Relaxed structures from a DFT study of Ga on Si's site near the interface of SiO2 on the polar faces of GaN

They can include metastable forms and reference structures, such as a clean host or a free molecule. Learned potentials proposed many of the starting structures, and made any amorphous part.

A periodic cell (Ga159H12N150O146Si65, charge -1), relaxed in HSE06:
532
Lattice="11.0371 11.4701 0 -11.9201 11.4701 0 0.483 -0.349 25.1699" pbc="T T T"
N 2.305 8.873 0.437
N -3.04 7.22 0.537
N -9.182 8.856 0.457
N -3.462 18.682 0.518
N -6.892 11.124 0.632
N 4.593 11.126 0.615
N -2.106 4.197 0.712
N 3.217 5.75 0.719
N 0.109 6.499 0.706
N -6.083 8.024 0.717
N 5.41 8.022 0.697
N -2.546 15.662 0.713
N 2.773 17.21 0.736
N -0.329 17.959 0.734
N -0.775 9.576 0.834
N -5.679 16.361 0.753
N 5.797 16.363 0.764
N -1.215 21.043 0.839
N -1.17 1.201 0.917
N 1.005 3.481 0.854
N -3.766 10.367 0.875
N 7.719 10.362 0.861
N -10.037 11.937 0.864
N 1.448 11.946 0.853
N -1.614 12.668 0.918
N -4.732 13.407 0.916
N 6.751 13.408 0.911
N 0.562 14.95 0.864
N -7.817 14.204 0.977
N 3.662 14.2 0.976
Ga 1.87 7.083 1.247
Ga -7.416 9.36 1.239
Ga 4.067 9.359 1.218
Ga -3.473 5.445 1.275
Ga -1.232 7.747 1.253
Ga -4.292 8.561 1.343
Ga 7.195 8.556 1.329
Ga -10.455 10.097 1.327
Ga 1.027 10.101 1.31
Ga -3.914 16.912 1.269
Ga 1.433 18.541 1.278
Ga -1.671 19.216 1.264
Ga -2.506 2.446 1.442
Ga 2.757 4.013 1.435
Ga -0.36 4.76 1.351
Ga 4.99 6.215 1.371
Ga -5.169 11.596 1.404
Ga 6.314 11.595 1.391
Ga -8.209 12.366 1.363
Ga 3.274 12.361 1.357
Ga -2.95 13.91 1.444
Ga 2.315 15.471 1.447
Ga -0.805 16.218 1.373
Ga 4.548 17.682 1.387
Ga 0.559 1.717 1.503
Ga -2.027 10.899 1.502
Ga 9.452 10.902 1.501
Ga 0.117 13.182 1.5
Ga -6.049 14.669 1.533
Ga 5.431 14.666 1.532
N 1.891 7.058 3.241
N -1.236 7.785 3.246
N -7.396 9.327 3.236
N 4.088 9.327 3.221
N -0.338 4.735 3.315
N -3.427 5.505 3.265
N 4.98 6.266 3.313
N -4.299 8.546 3.294
N 7.186 8.544 3.283
N 1.016 10.081 3.278
N -8.249 12.371 3.342
N 3.232 12.369 3.337
N -0.781 16.203 3.329
N -3.868 16.976 3.26
N 4.537 17.735 3.326
N 1.45 18.525 3.26
N -1.675 19.255 3.253
N 0.574 21.548 3.289
N 0.578 1.688 3.423
N 2.76 3.99 3.369
N -2.066 10.854 3.425
N 9.414 10.855 3.424
N -5.176 11.601 3.361
N 6.307 11.6 3.351
N 0.136 13.157 3.422
N -2.975 13.917 3.397
N 8.505 13.918 3.395
N -6.059 14.672 3.446
N 5.42 14.67 3.446
N 2.319 15.456 3.379
Ga 3.208 5.784 3.941
Ga 0.115 6.533 3.895
Ga -2.978 7.27 3.939
Ga -6.073 8.058 3.932
Ga 5.408 8.059 3.919
Ga -9.138 8.824 3.939
Ga 2.343 8.825 3.922
Ga -0.74 9.548 3.943
Ga -0.328 18.001 3.909
Ga -3.42 18.739 3.939
Ga -1.195 1.181 4.025
Ga 0.992 3.487 3.993
Ga -2.107 4.251 3.961
Ga -5.169 5.005 3.985
Ga -3.848 10.324 3.975
Ga 7.631 10.323 3.971
Ga -6.943 11.089 3.967
Ga 4.54 11.087 3.958
Ga -10.016 11.857 3.967
Ga 1.465 11.854 3.962
Ga -1.637 12.649 4.024
Ga -4.737 13.382 4.014
Ga 6.745 13.38 4.011
Ga -7.845 14.162 4.003
Ga 3.637 14.157 4.005
Ga 0.551 14.951 3.999
Ga -2.553 15.72 3.966
Ga -5.612 16.479 3.98
Ga 2.767 17.248 3.955
Ga -1.184 21.019 3.951
N 0.993 3.468 5.925
N -2.111 4.25 5.913
N 3.225 5.769 5.888
N 0.122 6.526 5.87
N -2.977 7.281 5.902
N -6.058 8.053 5.902
N 5.423 8.055 5.892
N -9.133 8.832 5.899
N 2.348 8.833 5.886
N -0.734 9.56 5.896
N -3.847 10.326 5.929
N 7.632 10.327 5.927
N -6.938 11.094 5.929
N 4.543 11.095 5.922
N -10.03 11.855 5.92
N 1.451 11.856 5.915
N -4.751 13.392 5.948
N 6.73 13.391 5.947
N 0.551 14.938 5.929
N -2.554 15.721 5.916
N -5.62 16.479 5.926
N 5.859 16.477 5.931
N 2.782 17.238 5.9
N -0.319 17.997 5.881
N -3.418 18.751 5.902
N -1.176 21.031 5.903
N -1.638 12.638 5.97
N 9.842 12.638 5.971
N -7.847 14.17 5.953
N 3.632 14.168 5.955
Ga -0.334 4.737 6.526
Ga 1.901 7.042 6.493
Ga -1.211 7.794 6.531
Ga -2.066 10.821 6.54
Ga 9.412 10.824 6.543
Ga -2.984 13.927 6.534
Ga 8.495 13.928 6.535
Ga -0.777 16.206 6.529
Ga 1.46 18.512 6.506
Ga -1.654 19.265 6.537
Ga 0.592 1.679 6.563
Ga 2.745 4.002 6.551
Ga -3.428 5.513 6.59
Ga 4.979 6.278 6.566
Ga -4.294 8.55 6.569
Ga 7.184 8.551 6.567
Ga -7.371 9.314 6.574
Ga 4.11 9.315 6.564
Ga 1.012 10.085 6.564
Ga -5.168 11.603 6.564
Ga 6.311 11.603 6.565
Ga -8.274 12.369 6.553
Ga 3.207 12.366 6.551
Ga 0.15 13.146 6.56
Ga -6.067 14.694 6.553
Ga 5.414 14.691 6.555
Ga 2.305 15.468 6.556
Ga -3.872 16.984 6.591
Ga 4.539 17.744 6.574
Ga 0.57 21.556 6.575
N 1.924 7.044 8.418
N 1.485 18.516 8.433
N 0.607 1.67 8.518
N 2.715 4.013 8.49
N -0.34 4.715 8.469
N 4.987 6.276 8.529
N -1.217 7.797 8.484
N -4.283 8.555 8.533
N 7.195 8.557 8.531
N -7.354 9.313 8.547
N 4.129 9.317 8.536
N 1.014 10.093 8.538
N -2.045 10.809 8.488
N 9.434 10.81 8.492
N -5.156 11.608 8.518
N 6.322 11.609 8.521
N -8.279 12.373 8.502
N 3.202 12.372 8.501
N 0.164 13.14 8.515
N -2.999 13.925 8.459
N 8.479 13.926 8.462
N -6.078 14.703 8.5
N 5.402 14.7 8.502
N 2.274 15.481 8.495
N -0.782 16.187 8.472
N 4.546 17.741 8.536
N -1.66 19.27 8.49
N -3.448 5.509 8.553
N -3.892 16.981 8.555
N 0.573 21.563 8.55
Ga 0.158 6.52 8.994
Ga -1.652 12.642 9.003
Ga 9.827 12.644 9.007
Ga -0.285 17.991 8.997
Ga -2.107 4.223 9.126
Ga 2.334 8.794 9.118
Ga -6.934 11.133 9.114
Ga 4.546 11.132 9.12
Ga -4.757 13.418 9.119
Ga 6.723 13.419 9.126
Ga -7.873 14.201 9.054
Ga 3.608 14.198 9.057
Ga -2.551 15.692 9.123
Ga 1.89 20.266 9.14
Ga 0.974 3.461 9.183
Ga 3.212 5.776 9.168
Ga -2.967 7.282 9.194
Ga -6.018 8.024 9.202
Ga 5.458 8.028 9.203
Ga -0.731 9.541 9.197
Ga -3.805 10.34 9.158
Ga 7.673 10.342 9.16
Ga -10.013 11.867 9.225
Ga 1.465 11.867 9.215
Ga 0.532 14.93 9.181
Ga -5.662 16.46 9.241
Ga 5.823 16.455 9.241
Ga 2.771 17.242 9.175
Ga -3.411 18.755 9.195
Ga -1.173 21.015 9.205
N 0.222 6.52 10.858
N -1.685 12.653 10.877
N 9.795 12.655 10.881
N -7.933 14.233 10.935
N 3.547 14.23 10.94
N -0.221 17.992 10.861
N -2.121 4.208 11.062
N 3.225 5.771 11.087
N 2.375 8.796 11.053
N -3.735 10.368 11.102
N 7.745 10.371 11.104
N -6.943 11.15 11.089
N 4.536 11.15 11.103
N -4.793 13.426 11.062
N 6.686 13.428 11.072
N -2.566 15.678 11.059
N 2.784 17.236 11.097
N 1.934 20.272 11.087
N 0.896 3.431 11.203
N -2.968 7.268 11.167
N -5.995 8.05 11.22
N 5.482 8.058 11.22
N -0.686 9.485 11.235
N 0.452 14.9 11.201
N -3.412 18.743 11.17
N -1.127 20.959 11.247
N -9.986 11.878 11.275
N 1.489 11.881 11.263
N -5.712 16.435 11.258
N 5.778 16.426 11.254
Ga -7.347 9.343 11.462
Ga 4.119 9.342 11.468
Ga -0.375 4.847 11.602
Ga -2.997 13.884 11.646
Ga -0.82 16.315 11.597
Ga 0.437 1.574 11.701
Ga -1.13 7.594 11.664
Ga -1.938 10.907 11.663
Ga 9.542 10.914 11.666
Ga -5.121 11.631 11.685
Ga 6.361 11.631 11.691
Ga -8.165 12.519 11.719
Ga 3.306 12.518 11.725
Ga -0.008 13.041 11.687
Ga 8.485 13.887 11.653
Ga -6.197 14.59 11.707
Ga 5.279 14.589 11.72
Ga -1.573 19.067 11.664
Ga 2.716 4.005 11.776
Ga -3.455 5.45 11.775
Ga 1.894 7.007 11.768
Ga 2.273 15.467 11.78
Ga -3.903 16.922 11.763
Ga 1.451 18.471 11.775
Ga -4.205 8.619 11.87
Ga 7.269 8.625 11.876
Ga 1.104 10.034 11.885
Ga 0.659 21.508 11.92
Ga 4.897 6.281 11.971
Ga 4.471 17.737 11.958
O -0.854 6.06 13.048
O -1.294 17.516 13.046
O -0.959 11.799 13.161
O 10.556 11.833 13.161
O -6.997 13.488 13.166
O 4.443 13.527 13.196
H 2.74 3.956 13.302
H 1.682 6.958 13.283
H 2.28 15.398 13.309
H 1.226 18.409 13.287
O -5.291 11.267 13.414
O 6.243 11.333 13.434
O -2.976 13.456 13.404
O 8.53 13.472 13.415
O -3.728 16.774 13.549
O -3.276 5.301 13.562
O 1.599 9.771 13.588
O -4.059 8.929 13.66
O 7.416 8.958 13.662
O -9.99 9.771 13.663
O 4.707 6.478 13.784
O 4.337 17.844 13.781
Si -2.096 12.394 14.23
Si 9.418 12.417 14.236
Si -2.311 17.047 14.24
Si -1.857 5.577 14.251
Si -4.403 10.342 14.379
Si 7.111 10.379 14.386
O -2.99 11.124 14.704
O 8.551 11.121 14.699
Si -6.944 13.858 14.774
Si 4.523 13.892 14.805
O -1.288 4.242 14.933
O 3.655 10.558 14.934
O -5.859 15.082 14.857
O 5.625 15.099 14.878
O 2.703 19.527 14.916
Si -9.095 9.48 14.956
Si 2.392 9.524 14.956
O -7.93 10.616 14.993
O -1.767 15.719 14.952
O 3.017 8.036 15.082
Si 3.477 18.124 15.12
Si 3.877 6.668 15.165
O -8.424 14.313 15.211
O 2.84 5.417 15.348
O -1.844 6.797 15.306
O 3.071 14.377 15.319
O 2.367 16.936 15.313
O -2.292 18.29 15.274
O -1.341 13.147 15.437
O -0.878 1.686 15.461
O 1.005 3.479 15.725
O -5.368 10.215 15.684
O 6.177 10.276 15.714
O -6.476 12.642 15.718
O 4.986 12.66 15.722
O 0.539 14.951 15.662
Si -0.564 3.209 15.941
Si 2.54 3.939 15.933
Si -1.027 14.662 15.921
Si 2.046 15.473 15.922
O -4.102 5.829 16.044
Si -6.721 11.057 15.983
Si 4.785 11.067 15.978
O -4.531 17.282 16.008
Si -5.128 15.757 16.145
O 1.465 9.873 16.201
Si 6.339 15.776 16.173
O 1.078 21.015 16.305
Si -3.401 18.391 16.436
O 4.797 6.746 16.536
O -6.708 6.758 16.533
Si -2.949 6.93 16.469
O -3.268 8.509 16.66
O 8.183 8.496 16.66
O -3.996 14.738 16.672
O 7.461 14.755 16.714
O -1.042 10.021 16.809
O -1.429 21.301 16.854
O -6.259 15.878 17.287
O 5.171 15.893 17.293
Si 0.453 9.716 17.439
O -1.132 3.365 17.461
O 2.83 3.886 17.488
Si 9.014 9.624 17.49
Si -2.464 9.67 17.484
O -7.183 10.779 17.503
O 4.283 10.81 17.488
O -1.567 14.795 17.457
O 2.163 15.556 17.506
Si 0.04 21.032 17.511
O -3.451 10.94 17.691
O 8.125 10.959 17.68
Si 5.263 5.883 17.853
O -2.391 6.455 17.904
Si 4.812 17.378 17.853
O -2.807 17.913 17.86
Si -3.099 14.642 18.027
Si -2.65 3.206 18.052
O 0.513 8.282 18.099
O 0.084 19.61 18.306
O -10.594 10.768 18.53
O 0.836 10.921 18.49
O -4.907 6.402 18.692
O 6.601 6.394 18.674
O -3.358 13.266 18.807
O 8.19 13.278 18.818
Si 2.756 4.739 18.86
O 4.068 5.715 18.898
Si 2.284 16.299 18.915
O 3.596 17.254 18.905
O 1.413 5.549 18.989
O -2.086 9.217 18.995
O 9.367 9.171 19.009
Si -7.025 11.24 19.047
Si 4.469 11.31 19.022
Si -3.917 11.765 19.013
Si 7.59 11.792 18.981
Si -3.792 17.406 19.047
O -3.144 4.343 19.1
Si -3.373 5.954 19.093
O 6.004 11.806 19.12
O -3.56 15.801 19.07
O -5.502 11.726 19.225
O 0.992 17.234 19.197
O -7.95 12.539 19.305
O 3.558 12.636 19.266
Ga 1.013 7.236 19.495
Si 0.539 18.733 19.593
O 2.946 3.577 19.956
O -7.443 9.977 20.007
O 4.119 10.1 20.041
O 2.43 15.093 19.955
Si -10.733 11.287 20.064
Si 0.762 11.29 20.061
O 2.533 7.961 20.186
O 1.826 19.456 20.245
O 1.638 1.347 20.308
O -3.292 11.088 20.345
O 8.15 11.068 20.327
Si -8.796 13.507 20.297
Si 2.689 13.541 20.297
Si -2.033 10.074 20.372
Si 9.418 10.078 20.356
O 1.232 12.819 20.367
O -3.322 18.049 20.445
O -2.967 6.597 20.501
O 10.693 11.052 20.498
O -0.754 11.041 20.555
O -0.7 18.589 20.649
O -0.311 7.041 20.75
Si -8.61 9.32 20.934
Si 2.947 9.309 20.886
O -9.801 10.402 21.034
O 1.712 10.362 20.961
Si -1.746 7.325 21.314
Si -2.168 18.808 21.286
O -2.088 8.915 21.477
O -2.476 20.389 21.467
O -7.973 13.606 21.683
O 3.555 13.674 21.657
O -6.564 11.494 22.364
O 4.941 11.535 22.358
O -8.245 8.894 22.464
O 3.273 8.977 22.48
Si -7.088 12.929 22.82
Si 4.4 12.962 22.812
O -2.275 18.213 22.816
O -1.875 6.747 22.864
O -5.784 8.958 23.443
O 5.762 8.963 23.426
O 4.921 4.482 23.512
O 1.136 7.67 23.529
O 4.479 15.97 23.512
O 0.681 19.113 23.54
O -1.69 2.237 23.633
O -0.418 4.596 23.563
O 2.327 5.056 23.574
O -5.887 13.709 23.586
O -2.139 13.701 23.634
O 5.592 13.733 23.602
O -0.868 16.068 23.559
O 1.883 16.506 23.585
O -3.123 4.408 23.656
O -4.535 6.558 23.696
O 6.981 6.568 23.668
O -3.561 15.877 23.651
O 1.127 1.175 23.753
O 4.287 6.919 23.81
O 8.339 8.638 23.849
Si 2.299 8.73 23.752
Ga -5.879 10.696 23.811
Ga 5.607 10.7 23.787
O -4.14 11.23 23.85
O 7.354 11.226 23.836
O 0.672 12.674 23.766
O 3.809 18.391 23.839
Si 1.858 20.158 23.79
Ga 0.756 5.922 23.885
O -3.213 8.641 23.874
O -9.809 10.193 23.885
O 1.632 10.219 23.876
O -1.58 10.644 23.86
O 9.914 10.655 23.851
O 3.252 12.519 23.944
Ga 0.321 17.364 23.942
Si -3.388 18.523 23.946
Si -2.984 7.058 23.969
O -8.212 12.492 23.977
Ga -5.323 15.472 23.969
Ga 6.156 15.492 23.976
Ga -0.621 0.898 24.109
Si -1.69 3.777 24.055
Si 3.777 5.395 24.088
Si -5.763 7.561 24.119
Si 5.743 7.562 24.095
Ga -1.07 12.356 24.106
Si -2.132 15.238 24.059
Si 3.329 16.857 24.11
Si -3.046 10.17 24.275
Si 8.45 10.17 24.264
Si -9.6 11.741 24.275
Si 1.871 11.761 24.262
H 1.499 3.079 25.002
H -0.347 9.348 24.99
H 1.055 14.545 25.012
H -0.787 20.816 24.994
H -4.279 13.018 25.062
H 7.204 13.027 25.057
H -7.251 13.87 25.133
H 4.228 13.869 25.132
